DFT results

ωB97X run on Ge3P4 (P-43m) finished: calculated minimum vertical band gap = 4.896 eV
PBEsol+SOC run on hexagonal hafnium diboride finished: enthalpy of formation = -1.09 eV atom⁻¹ [measured: formation enthalpy -336.6 kJ/mol (hexagonal, 298 K)]
r2SCAN+D3(BJ) run on La2YF3Br6 (C2/m) finished: harmonic mean of the directional hole effective masses = 1.680 m₀, largest normal-mode wavenumber at the simulation cell's Brillouin-zone center = 462.7 1/cm
LMBJ run on VLi2CsO4 (I-42m, no. 121) (remark: doubtful) finished: harmonic mean of the directional hole effective masses = 1.681 m₀